Computed values

At the r2SCAN level, Cu-for-Ni substitution at the (111) twin boundary of MnP-structure NiSi (boundary loaded with 0.88 solute atoms per nm²) shows a minimum Cu–Si separation of 2.37 Å, a minimum Cu–Ni separation of 2.58 Å and a GB expansion along the plane normal, referenced to the clean GB of 0.01 Å.